At the r²SCAN level, P on the W site at the (112)[1-10] symmetric tilt grain boundary in C11b WSi2 (most stable site, one solute atom per 0.82 nm²) shows a smallest P-Si spacing around the P solute of 2.41 Å, a smallest P-W spacing around the P solute of 2.50 Å and a Voronoi atomic volume of segregated P of 15.9 Å³.
According to r²SCAN, P on the Si site at the (112)[1-10] symmetric tilt grain boundary in C11b MoSi2 (most stable site, one solute atom per 0.82 nm²) has a smallest P-Si spacing around the P solute of 2.27 Å, a smallest P-Mo spacing around the P solute of 2.39 Å, a q_Bader of the P solute of -1.01 e and a Voronoi atomic volume of segregated P of 15.8 Å³.